r2SCAN meta-GGA run on thallium calcium chloride TlCaCl₃ (Pm3̄m, cubic) finished: magnetic moment = 0.0 Bohr magnetons per atom
r2SCAN+rVV10 run on Ba₂AsP₅ (Cm, monoclinic) finished: enthalpy of formation = -0.8 eV per atom